DFT results

With r2SCAN, we obtain for K2Te2O5 (No. 14) an incompressibility of 32 GPa.
Calculations on intermetallic NbPd6Al (No. 123) with r2SCAN yield an incompressibility of 194 GPa.
Calculations on Y2Zr2N3 (C2/m) with r2SCAN yield an incompressibility of 165 GPa.
With r2SCAN+rVV10, we obtain for Cs2Hg2NiBr8 (cesium mercury nickel bromide) (No. 12) an incompressibility of 15 GPa.
With r2SCAN, we obtain for intermetallic V2MoRu (No. 225) an incompressibility of 259 GPa.
Calculations on Ag8Hg7CrSb8Se16 (P1) with r2SCAN+rVV10 yield an incompressibility of 21 GPa.
With r2SCAN, we obtain for Ca3SbBO3 (No. 194) an incompressibility of 67 GPa.
With r2SCAN, we obtain for Dy4Sb3Se (No. 65) an incompressibility of 69 GPa.
With r2SCAN, we obtain for LaHf4N6 (lanthanum hafnium nitride) (No. 12) an incompressibility of 181 GPa.
With r2SCAN+rVV10, we obtain for Ba2Sc2O5 (barium scandium oxide) (No. 55) an incompressibility of 111 GPa.
With r2SCAN+rVV10, we obtain for CsCeZnTe3 (cesium cerium zinc telluride) (No. 63) an incompressibility of 21 GPa.
With r2SCAN, we obtain for Pd6Pt3Cu (P21/m) an incompressibility of 204 GPa.
With r2SCAN+U, we obtain for MgNi4O8 (magnesium nickel oxide) (No. 160) an incompressibility of 146 GPa.
With r2SCAN+rVV10, we obtain for Ho2CuSb4 (holmium copper antimonide) (No. 115) an incompressibility of 77 GPa.
Calculations on PbNi8Co3(PO4)8 (No. 1) with r2SCAN+U yield an incompressibility of 99 GPa.
With r2SCAN, we obtain for RaIr2O6 (P-31m) an incompressibility of 94 GPa.
Calculations on MnGe53 (manganese germanide) (No. 216) with r2SCAN yield an incompressibility of 69 GPa.
Experiment gives CuGaSe2 (chalcopyrite, I-42d) a bulk modulus of 71 GPa. With r2SCAN+rVV10, we obtain for CuGaSe2 (Pna21) an incompressibility of 72 GPa.
With r2SCAN, we obtain for intermetallic TiPd2Cu (No. 59) an incompressibility of 182 GPa.
With r2SCAN+U, we obtain for Sr12Co6GeSi11O42 (P1) an incompressibility of 95 GPa.
With r2SCAN+rVV10, we obtain for Fe2Ni3 (C2/m) an incompressibility of 207 GPa.
Calculations on Sc3Zr2Sb3 (scandium zirconium antimonide) (No. 193) with r2SCAN+rVV10 yield an incompressibility of 96 GPa.
With r2SCAN+rVV10, we obtain for K3BiTe3 (potassium bismuth telluride) (No. 198) an incompressibility of 13 GPa.
With r2SCAN+rVV10, we obtain for Te2O3F2 (No. 2) an incompressibility of 34 GPa.